Calculations on wurtzite GaN co-doped with Mg (16.7% of cation sites) and Hf (16.7% of cation sites) ((0001) film at +2% biaxial strain, one quasi-random Ga32Mg8Hf8N48 cell, single domain) with r2SCAN+rVV10 (remark: not checked against measurements) yield a piezoelectric stress coefficient e33 of 2.34 C/m², a piezoelectric stress coefficient e31 of -0.38 C/m², a piezoelectric stress coefficient e15 of -0.16 C/m² and an effective thin-film piezoelectric coefficient e31,f of -1.58 C/m². Calculations on wurtzite-type AlN ((0001) film at 0% biaxial strain, single domain) with PBEsol (remark: not checked against measurements) yield a piezoelectric stress coefficient e33 of 1.59 C/m², a piezoelectric stress coefficient e31 of -0.64 C/m², a piezoelectric stress coefficient e15 of -0.34 C/m² and an effective thin-film piezoelectric coefficient e31,f of -1.12 C/m².